We ran DFT (PBEsol) on the (010) surface of Na2MnCl4 (space group Pbam) (17.6 Å film) and found that its avg. NN distance r<sub>NN</sub> is 2.553 Å, its slab thickness between the outermost nuclei is 16.29 Å and its minimum interatomic distance is 2.409 Å. We ran DFT (PBE) on the CoNiB (010) surface (space group Ima2) (film thickness 9.9 Å) and found that its avg. NN distance r<sub>NN</sub> is 2.026 Å, its slab thickness between the outermost nuclei is 8.991 Å and its minimum interatomic distance is 1.884 Å. When the BAlN<sub>2</sub> (010) surface (space group Pmn2<sub>1</sub>) (film thickness 15.1 Å) is calculated with DFT (PBEsol), the avg. NN distance r<sub>NN</sub> is 1.637 Å, the slab thickness between the outermost nuclei is 14.14 Å and the minimum interatomic distance is 1.535 Å. When the In<sub>2</sub>GaPAs<sub>2</sub> (010) surface (space group Cm) (film thickness 6.2 Å) is calculated with DFT (PBEsol), the avg. NN distance r<sub>NN</sub> is 2.455 Å, the slab thickness between the outermost nuclei is 4.759 Å and the minimum interatomic distance is 2.314 Å. We ran DFT (PBE) on the (0001) surface of GaAlO3 (space group R-3) (17.9 Å film) and found that its avg. NN distance r<sub>NN</sub> is 1.885 Å, its slab thickness between the outermost nuclei is 15.93 Å and its minimum interatomic distance is 1.793 Å. We ran DFT (LDA) on the InLiO (110) surface (space group P4/mmm) (film thickness 8.3 Å) and found that its avg. NN distance r<sub>NN</sub> is 2.059 Å, its slab thickness between the outermost nuclei is 6.686 Å and its minimum interatomic distance is 1.924 Å. When the Cd<sub>4</sub>SSe<sub>3</sub> (010) surface (space group Cm) (film thickness 4.3 Å) is calculated with DFT (PBEsol), the avg. NN distance r<sub>NN</sub> is 2.505 Å, the slab thickness between the outermost nuclei is 2.784 Å and the minimum interatomic distance is 2.442 Å. When a (10-10) film of RuAl2 (about 15 Å thick ({211} on the underlying cubic axes), with Ge for the outermost Al) is calculated with DFT (PBEsol), the avg. NN distance r<sub>NN</sub> is 2.515 Å, the thickness t measured between outermost atomic centres is 13.75 Å and the separation between a replacement atom and the closest atom in the rest of the thin film is 2.476 Å. When the Hg<sub>2</sub>STe (11-20) surface (space group R3m) (film thickness 4.4 Å) is calculated with DFT (PBEsol), the avg. NN distance r<sub>NN</sub> is 2.545 Å, the slab thickness between the outermost nuclei is 3.020 Å and the minimum interatomic distance is 2.463 Å. When the Sc<sub>3</sub>InAlN<sub>5</sub> (010) surface (space group Imm2) (film thickness 4.5 Å) is calculated with DFT (PBE), the avg. NN distance r<sub>NN</sub> is 2.137 Å, the slab thickness between the outermost nuclei is 2.658 Å and the minimum interatomic distance is 2.026 Å. We ran DFT (PBEsol) on the Cd<sub>3</sub>Hg<sub>3</sub>S<sub>3</sub>TeSe<sub>2</sub> (10-10) surface (space group P31m) (film thickness 19.3 Å) and found that its avg. NN distance r<sub>NN</sub> is 2.555 Å, its slab thickness between the outermost nuclei is 17.78 Å and its minimum interatomic distance is 2.445 Å. When the (001) facet of ullmannite (nickel antimony sulfide) (film thickness 5.9 Å) is calculated with DFT (r2SCAN), the avg. NN distance r<sub>NN</sub> is 2.342 Å, the slab thickness between the outermost nuclei is 4.485 Å and the minimum interatomic distance is 2.218 Å. When a sheet of bismuth telluroiodide (BiTeI) (space group P3m1) (3 ML) is calculated with PBE+D3(BJ), the avg. NN distance r<sub>NN</sub> is 3.115 Å, the thickness t measured between outermost atomic centres is 17.55 Å and the average interlayer spacing is 6.865 Å. When a sheet of SnGeBi<sub>2</sub>Sb<sub>2</sub>Se<sub>8</sub> is calculated with DFT (PBEsol), the avg. NN distance r<sub>NN</sub> is 2.776 Å, the thickness t measured between outermost atomic centres is 10.55 Å, the lattice parameter a is 4.036 Å, the unit-cell edge length b is 7.003 Å, the mean interatomic distance between bismuth and its 6 nearest neighbouring atoms is 2.936 Å and the mean interatomic distance between antimony and its 6 nearest neighbouring atoms is 2.892 Å. When the (110) facet of roquesite (copper indium sulfide) (film thickness 7.8 Å) is calculated with DFT (r2SCAN), the avg. NN distance r<sub>NN</sub> is 2.297 Å, the slab thickness between the outermost nuclei is 6.268 Å and the minimum interatomic distance is 2.201 Å. We ran DFT (PBEsol) on a (001) film of CaAg (about 14 Å thick, with Au for the outermost Ag) and found that its avg. NN distance r<sub>NN</sub> is 2.936 Å, its thickness t measured between outermost atomic centres is 11.44 Å and its separation between a replacement atom and the closest atom in the rest of the thin film is 2.796 Å. We ran DFT (PBE) on C1 N1 Ti3 W1(010) surface (space group Imm2, no. 44) (6.4 Å thick) and found that its avg. NN distance r<sub>NN</sub> is 2.046 Å, its slab thickness between the outermost nuclei is 4.447 Å and its minimum interatomic distance is 2.005 Å. When the Rb<sub>5</sub>Sr<sub>2</sub>Bi<sub>3</sub> (100) surface (space group I4/mmm) (film thickness 11.7 Å) is calculated with DFT (PBEsol), the avg. NN distance r<sub>NN</sub> is 3.549 Å, the slab thickness between the outermost nuclei is 9.805 Å and the minimum interatomic distance is 3.295 Å. When phenacite-type germanium nitride is calculated with DFT (PBEsol), the avg. NN distance r<sub>NN</sub> is 1.837 Å, the lattice parameter a is 8.057 Å, the c-axis length is 3.085 Å and the mean interatomic distance between germanium and its 4 nearest neighbouring atoms is 1.841 Å. Experiment gives it a = 8.032, c = 3.078 Å (β). When the (11-20) surface of SnPbSSe (space group P3m1) (8.1 Å film) is calculated with DFT (PBEsol), the avg. NN distance r<sub>NN</sub> is 2.711 Å, the slab thickness between the outermost nuclei is 6.099 Å and the minimum interatomic distance is 2.694 Å. We ran PBE+D3(BJ) on a sheet of Hf<sub>2</sub>ZrS<sub>5</sub>Se (space group Cm) (1 ML) and found that its avg. NN distance r<sub>NN</sub> is 2.553 Å, its thickness t measured between outermost atomic centres is 3.114 Å, its lattice parameter a is 3.643 Å and its unit-cell edge length b is 18.91 Å. We ran DFT (PBEsol) on the Sc<sub>4</sub>GaN<sub>5</sub> (110) surface (space group C2/m) (film thickness 8.9 Å) and found that its avg. NN distance r<sub>NN</sub> is 2.043 Å, its slab thickness between the outermost nuclei is 7.947 Å and its minimum interatomic distance is 1.884 Å. When a sheet of NbSnPtSe4S2 is calculated with DFT (PBEsol), the avg. NN distance r<sub>NN</sub> is 2.499 Å, the thickness t measured between outermost atomic centres is 3.354 Å, the lattice parameter a is 3.582 Å, the unit-cell edge length b is 18.29 Å, the mean interatomic distance between sulfur and its 3 nearest neighbouring atoms is 2.479 Å and the mean interatomic distance between selenium and its 3 nearest neighbouring atoms is 2.615 Å. We ran DFT (PBEsol) on the TiGeSi (110) surface (space group Fdd2) (film thickness 10.6 Å) and found that its avg. NN distance r<sub>NN</sub> is 2.552 Å, its slab thickness between the outermost nuclei is 8.612 Å and its minimum interatomic distance is 2.524 Å. We ran rev-vdW-DF2 on a sheet of GeBi<sub>2</sub>Te<sub>4</sub> (space group R3m) (1 ML) and found that its avg. NN distance r<sub>NN</sub> is 3.028 Å, its thickness t measured between outermost atomic centres is 11.32 Å and its lattice parameter a is 4.307 Å. We ran DFT (PBE) on the (100) facet of palladium monosilicide (PdSi) (space group P4/nmm) (film thickness 13.6 Å) and found that its avg. NN distance r<sub>NN</sub> is 2.456 Å, its slab thickness between the outermost nuclei is 11.69 Å and its minimum interatomic distance is 2.413 Å. When the ZrWN<sub>2</sub> (11-20) surface (space group P-6m2) (film thickness 7.3 Å) is calculated with DFT (PBEsol), the avg. NN distance r<sub>NN</sub> is 2.080 Å, the slab thickness between the outermost nuclei is 6.100 Å and the minimum interatomic distance is 2.015 Å. When the (001) surface of SrCaSi (space group Pnma) (18.0 Å film) is calculated with DFT (PBEsol), the avg. NN distance r<sub>NN</sub> is 3.044 Å, the slab thickness between the outermost nuclei is 16.60 Å and the minimum interatomic distance is 2.952 Å. When the (11-20) surface of anti-CdCl2-type Cs2O (space group R-3m) (4.1 Å film) is calculated with DFT (r2SCAN), the avg. NN distance r<sub>NN</sub> is 2.652 Å, the slab thickness between the outermost nuclei is 2.800 Å and the minimum interatomic distance is 2.652 Å. We ran DFT (PBE) on the PdNiGeSi (010) surface (space group Pmc2<sub>1</sub>) (film thickness 18.2 Å) and found that its avg. NN distance r<sub>NN</sub> is 2.374 Å, its slab thickness between the outermost nuclei is 16.85 Å and its minimum interatomic distance is 2.334 Å. We ran DFT (PBEsol) on the InGa<sub>2</sub>PSb<sub>2</sub> (100) surface (space group I-4m2) (film thickness 4.3 Å) and found that its avg. NN distance r<sub>NN</sub> is 2.493 Å, its slab thickness between the outermost nuclei is 4.298 Å and its minimum interatomic distance is 2.275 Å. We ran DFT (r2SCAN) on the alpha-strontium disilicide (001) surface (film thickness 8.2 Å) and found that its avg. NN distance r<sub>NN</sub> is 2.596 Å, its slab thickness between the outermost nuclei is 6.893 Å and its minimum interatomic distance is 2.309 Å.